First-principles data

RuBr2F [Immm] by r2SCAN+rVV10 => net magnetic moment μ 0.25 Bohr magnetons per atom
uranyl chloride [Pnma, #62], vanadium atom occupying a U lattice site by r2SCAN with HSE06 band edges => zero-phonon line for electron capture in charge state 0 1.84 eV, lattice reorganization energy λ (e⁻ capture, initial q = 0) 1.19 eV, emission peak energy for radiative electron capture in charge state 0 0.65 eV, emission linewidth at room temperature for electron capture by the 0 charge state 0.60 eV
Al2SiTe [I-42d, #122], Si-on-Te antisite defect, in the growth that favours it most by r2SCAN+rVV10 with HSE06 band edges => formation energy for E_F in the middle of the band gap 1.54 eV
(100)-oriented magnesium tetraphosphide surface [P21/c, #14], terminated by half a plane of Mg over P by r²SCAN => surface formation energy 0.72 J/m²
TlSbP2S6 [P21], As on S's site, site 2a at 0.17 0.41 0.52 by r2SCAN+rVV10 with HSE06 band edges => unpaired electron count at charge -1 0.00, unpaired electron count at charge -2 1, unpaired electron count at charge -3 0.00
YNiC2 [Amm2], (111) surface, ending in C over C and Y and, on the other side, ending in Ni over Y by r²SCAN => average surface formation energy 1.50 J/m², mean surface stress (f_xx + f_yy)/2 (tension positive) 0.5 N/m
Zn2SnSiAs4 [I-4, #82], P atom occupying a Si lattice site by r2SCAN with HSE06 band edges => unpaired electron count at charge +1 0.00, unpaired electron count at charge 0 1, unpaired electron count at charge -1 0.00
In2Ti2O7 [C2/m], Nb on Ti's site by HSE (remark: further charges may be stable) => transition level ε(+/0) measured from the VBM 4.25 eV, transition level ε(+/0) measured down from the CBM 0.61 eV
Cr3Te4 [C2/m] by r2SCAN+rVV10 => distance between the nearest chromium and tellurium atoms 2.71 Å
SrTe3O8 [P42/m, #84], Cl atom occupying an O lattice site, site 8k at 0.19 0.59 0.19 by r2SCAN with HSE06 band edges => ZPL (h⁺ capture at q = -1) 2.32 eV, Franck-Condon shift d_FC for capture of a hole by a center of charge -1 1.06 eV, mean phonon energy ħω for hole capture at q = -1 53 meV, lower bound on the electron–phonon coupling strength (Huang–Rhys S) for hole capture at defect charge -1 19.9, classical hole capture barrier from the configuration coordinate diagram (initial charge -1) 0.37 eV, E_em (radiative h⁺ capture, initial charge -1) 1.26 eV
Ca5ZnO6 [C2/m, #12], Zn vacancy by HSE (remark: further charges may be stable) => transition level ε(3+/2+) measured from the VBM 0.01 eV, transition level ε(3+/2+) measured down from the CBM 5.14 eV, transition level ε(2+/−) measured from the VBM 0.70 eV, transition level ε(2+/−) measured down from the CBM 4.45 eV, transition level ε(−/2−) measured from the VBM 0.71 eV, transition level ε(−/2−) measured down from the CBM 4.44 eV
In5SnSb3Te [P1], (010) surface, ending in In over Te and, on the other side, ending in Sn over In by r2SCAN+rVV10 => average surface formation energy 0.65 J/m², mean surface stress (f_xx + f_yy)/2 (tension positive) 1.1 N/m
(010)-oriented TbPdGa2 surface [Cmcm, #63], terminated by Tb over 2 Ga by r²SCAN => half the trace of the surface stress tensor (tensile positive) 0.9 N/m
wurtzite BeTe [P63mc], N on Te's site by r2SCAN with HSE06 band edges => transition level ε(0/−) measured from the VBM 0.12 eV, transition level ε(0/−) measured down from the CBM 2.80 eV
LaSi2P6 [Cmc21], (110) surface, ending in 2 P over SiP2, from the bulk band edges by r²SCAN => ionization energy 5.16 eV
In2TeSe2 [I41md, #109], F atom occupying a Te lattice site by DD-RSH-CAM => transition level ε(+/−) measured from the VBM 1.55 eV, transition level ε(+/−) measured down from the CBM 1.15 eV